Simulation summary

We ran PBE0@PBE on NaSH [#129] and found that its calculated E_gap is 5.0 eV.
We ran LDA (VWN) on a sheet of SnSSe and found that its electron band mass is 0.33 m₀.